compound, symmetry, system, method, remark, result
rhombohedral Sn6GeSi3, "R3m, No. 160", (0001) in-plane biaxial strain of -1.5%, DFT-PBEsol, "doubtful: the k-mesh, or the interpolation on it, may be too coarse", density of states within about 0.2 eV of the Fermi level 0.156 states/eV per atom
tetragonal GdBi2O4Cl, "P4/mmm, No. 123", -, DFT-r2SCAN, -, net magnetic moment 0.88 μB per atom
tetragonal Nb2MoN3, "I4/mmm, No. 139", -, BLYP, -, calculated band gap 0.00 eV
trigonal Mg4PbSiO8, "P3m1, No. 156", -, DFT-HSE06, -, calculated band gap 3.74 eV